Crystal, Space group, Case, Method, Average volume per atom [Å³ per atom]
K2ScTlCl6, #146, R3 order with 20% unlike pairs, DFT (PBEsol), 30.4